Calculated properties

- reduced-density amorphous InGaZnO4 (ρ = 4.75 g cm⁻³), O atom (bonded to 1 In, 1 Ga and 1 Zn; 3.53 Å from the defect) at an O vacancy holding one H (charge +1; as H on metal; the missing O was bonded to 1 In, 1 Ga and 1 Zn; nearest metals In at 2.0 Å, Zn at 2.0 Å, Ga at 3.4 Å, In at 3.6 Å and Zn at 4.1 Å): r2SCAN (remark: such values missed their lab check; a learned potential made the glass) C_Q(¹⁷O) 5.28 MHz, asymmetry η_Q of the quadrupole coupling tensor 0.72